Simulation summary

monoclinic SiAs, at a temperature of 600 K by r2SCAN+rVV10 -> median group speed of heat-carrying modes in the direction of best heat conduction 2.3 km s⁻¹, median lifetime of phonons carrying heat along the best-conducting direction 19 ps
monoclinic Ca3B2S6 [#15] by HSE -> ε_∞ 4.47, index of refraction (n) 2.11, birefringence δ 0.203, reflectivity below the band gap 0.128, electronic part of the polarisability (α_el) 29.2 Å³ per formula unit
trigonal AgInMo2O8 [#164] by r²SCAN (remark: has imaginary modes; without LO-TO splitting) -> maximum zone-center phonon frequency (no LO-TO splitting) 977 1/cm
rhombohedral SrIn2SnO6 [#148], at a temperature of 300 K by r²SCAN -> κ-weighted median phonon group velocity for transport along the least conductive direction 1.8 km s⁻¹, median phonon lifetime (heat-carrying modes, minimum-κ direction) 18 ps
pyrophanite (MnTiO3) [#148], at a temperature of 600 K by r2SCAN+U -> κ_ph 4.2 W/mK, phonon thermal conductivity of the isotopically pure crystal 4.2 W/mK, lattice thermal conductivity at a grain size of 100 nm 3.3 W/mK, phonon thermal diffusivity D_ph 1.2 mm²/s, heat capacity at constant volume (C_v) 3.53 MJ/(m³ K), heat-capacity-weighted anharmonic linewidth (% of frequency) 5.6
Bi3GaS6 [Cmc21] by r2SCAN+rVV10 -> Bi RMS displacement per axis at 0 K 0.040 angstrom, Ga RMS displacement per axis at 0 K 0.045 angstrom, S RMS displacement per axis at 0 K 0.055 angstrom
cubic NaSrRhH6 [#216], at a temperature of 300 K by r²SCAN -> frequency below which phonons contribute 50% of κ_L 59 1/cm, frequency below which phonons contribute 90% of κ_L 108 1/cm
Ba6TeSe5 [C2/m] by r2SCAN+rVV10 -> averaged Ba self-IFC 66 N/m, averaged Te self-IFC 69 N/m, averaged Se self-IFC 56 N/m
orthorhombic Sc3Ni4Si4 [#71] by r²SCAN -> electrical resistivity along the a axis at 300 K 23 μΩ-cm, resistivity ρ_b at T = 300 K 64 μΩ-cm, electrical resistivity along the c axis at 300 K 36 μΩ-cm
monoclinic Fe2V(PO4)3 [#15], at a temperature of 300 K by r2SCAN+U -> median free path ℓ of the phonons that carry heat 4.6 nm, median speed of heat-carrying phonons 2.8 km s⁻¹, median relaxation time of heat-carrying phonons 1.8 ps
orthorhombic Ba2ZnHfS5 [#36] by r2SCAN+SOC (remark: The undoped crystal's own electrons and holes change the coefficient by 10 μV/K or more up to 10¹⁸ per cm³ at 900 K, and the second set's often at heavier doping and lower temperature too. Those values hang on the gap, and on giving electrons and holes the same relaxation time. r2SCAN usually makes a gap too narrow. HSE06 gives these bands a gap of 1.90 eV) -> undoped conductivity σ divided by scattering time τ at 900 K 0.0021 ×10¹⁸ per Ω m s
orthorhombic MgB4 [#62] by r2SCAN+SOC (remark: The undoped crystal's own electrons and holes change the coefficient by 10 μV/K or more up to 10¹⁸ per cm³ at 600 K and up to 10¹⁹ at 900 K, and the second set's often at heavier doping and lower temperature too. Those values hang on the gap, and on giving electrons and holes the same relaxation time. r2SCAN usually makes a gap too narrow. HSE06 gives these bands a gap of 0.67 eV) -> intrinsic charge-carrier density (n_i, 300 K) 3.7e+15 cm⁻³, intrinsic charge-carrier density (n_i, 600 K) 7.4e+17 cm⁻³, intrinsic charge-carrier density (n_i, 900 K) 5.6e+18 cm⁻³